Simulation summary

With PBEsol, we obtain for Ba2Sr2As2O [I4/mmm] a bulk modulus of 48 GPa. Calculations on cubic RuPdGaAl [F-43m, No. 216] with MACE-MPA-0 (machine-learned potential) yield a bulk modulus of 193 GPa. With GFN1-xTB (tight binding), we obtain for tetragonal SnPbSi6 [P-42m, No. 111] a bulk modulus of 73 GPa. Calculations on rhombohedral In2Al3Sb4As [R3m, No. 160] with PET-OMAD-S (machine-learned potential) yield a bulk modulus of 49 GPa. With r2SCAN, we obtain for CaBi2ZrO6 [R-3] a bulk modulus of 83 GPa. With PBEsol, we obtain for Pb4Hg2Se5Te [P-3m1] a bulk modulus of 57 GPa. With PBEsol, we obtain for rhombohedral Na4BaP2 [R-3m, No. 166] a bulk modulus of 31 GPa. Calculations on rhombohedral MgCu2Se2 [R-3m, No. 166] with PBEsol yield a bulk modulus of 77 GPa. With N12, we obtain for tetragonal LiAgGa2Se4 [I-4, No. 82] a bulk modulus of 45 GPa. Calculations on tetragonal La2EuCaMg2 [I4/mmm, No. 139] with PBEsol yield a bulk modulus of 26 GPa. Calculations on cubic TiMoNiAl [F-43m, No. 216] with HSE06 yield a bulk modulus of 172 GPa. With PET-OMat-S (machine-learned potential), we obtain for orthorhombic Co4Pt2Ni2AlSi3 [Fmm2, No. 42] a bulk modulus of 170 GPa.